Calculated properties

scandium phosphide (space group P6$_{3}$/mmc, No. 194), (11$\bar{2}$0) slab, 9.2 Å thick layer by r2SCAN meta-GGA -> vacuum work function 4.25 eV
yuanjiangite (AuSn), (10$\bar{1}$0) slab, 15.0 Å thick layer by r2SCAN meta-GGA -> density of states within about 0.2 eV of the Fermi energy 0.414 states/eV per atom